Computed values

- 2H-LiTaS2 [P63/mmc]: HSE06@PBE calculated max. energy gap near E_F 1.086 eV, calculated gap between the highest occupied and lowest unoccupied levels 1.086 eV
- Mg2 Pb3 S3 Se2 [R3m]: TASK orientationally averaged effective hole mass (harmonic average) 0.283 mₑ
- Ti4MoIr5 [P4/mmm], (101) surface, 8.5 Å film: N12 work function Φ 3.61 eV
- Bi1 Ca2 N1 Zn1 [P2_1/m]: r2SCAN compression modulus 52 GPa